First-principles data

With DFT-LDA, we obtain for Ba2AgAuO4 [P4/mmm] an electronic density of states near the Fermi level (within about 0.4 eV) of 0.644 states/eV per atom.
With HSE12s, we obtain for Si-site Re (site 2 of 2) in hexagonal palladium silicide (16.7% Re) an electronic density of states near the Fermi level (within about 0.4 eV) of 0.276 states/eV per atom.
With revTPSS, we obtain for Cr2B [Fddd] an electronic density of states near the Fermi level (within about 0.4 eV) of 0.806 states/eV per atom.
With MS1, we obtain for S-site As in trigonal Pt2SSeTe2 [P-3m1] (1 in 6) an electronic density of states near the Fermi level (within about 0.4 eV) of 0.346 states/eV per atom.
Calculations on a neutral Ba vacancy (next to 4 Ga and 8 Pt) in Ba2Pt3Ga [Pmm2] (24-atom cell) with r²SCAN+SOC yield an electronic density of states near the Fermi level (within about 0.4 eV) of 0.498 states/eV per atom.
Calculations on cubic WIr3 [Pm-3m] with r²SCAN+rVV10 yield an electronic density of states near the Fermi level (within about 0.4 eV) of 0.729 states/eV per atom.
Calculations on Cd substituting for Mn (site 1 of 2) in MnNi5 [Fmmm] (1 in 8) with r²SCAN+rVV10 (remark: doubtful) yield an electronic density of states near the Fermi level (within about 0.4 eV) of 1.036 states/eV per atom, a spin polarization near the Fermi level of -64.57 %, a total magnetic moment per cell of 17.17 Bohr magnetons and a largest local spin magnetic moment μ_spin of 3.700 Bohr magnetons.
With DFT-LDA, we obtain for a neutral Co-on-Ni antisite (site 1 of 4) in Co3Ni4Al7 [Pm] (28-atom cell) (remark: doubtful: the result may owe much to the strain of another method's geometry) an electronic density of states near the Fermi level (within about 0.4 eV) of 0.571 states/eV per atom.
With MS-PBEl, we obtain for Al-site Fe in CsCl-type cobalt aluminide (1 in 16) an electronic density of states near the Fermi level (within about 0.4 eV) of 0.383 states/eV per atom, a spin polarization near the Fermi level of 43.33 %, a total magnetic moment per cell of 6.513 Bohr magnetons and a largest local spin magnetic moment μ_spin of 2.944 Bohr magnetons.
With HISS, we obtain for BaSrMgTaO6 [F-43m] an electronic density of states near the Fermi level (within about 0.4 eV) of 0.490 states/eV per atom.
With GGA-PBEsol, we obtain for orthorhombic molybdenum borocarbide (Mo2BC) [Cmcm] an electronic density of states near the Fermi level (within about 0.4 eV) of 0.373 states/eV per atom.
Calculations on Zn-site Au (12-fold site) in cubic Zr3Zn3N [Fd-3m] (1 in 12) with vdW-DF yield an electronic density of states near the Fermi level (within about 0.4 eV) of 0.666 states/eV per atom.